## BiSbAs2O10 in P-1
WC results
lowest q = 0 optical phonon frequency ν_opt (minus sign if imaginary): 78.05 cm⁻¹

## MnFeCo₂Ni₄ in C2/m, no. 12
PET-OMat-S (machine-learned potential) results
lowest q = 0 optical phonon frequency ν_opt (minus sign if imaginary): 116.0 cm⁻¹